Ir₁₂Co₂Ni (I4/m), ε_biax = -0.8% in the (001) plane by PBEsol → density of states N(E) averaged over approximately EF ± 0.4 eV 1.116 states/eV per atom, spin polarization around the Fermi energy -1.86 %, maximum local spin moment 1.135 μ_B, strain energy per atom 3.217 meV atom⁻¹, mean in-plane normal stress in the tension-positive convention -4.785 GPa
C20H20F6O4PS12 (P-1) by vdW-DF-cx → density of states N(E) averaged over approximately EF ± 0.4 eV 0.069 states/eV per atom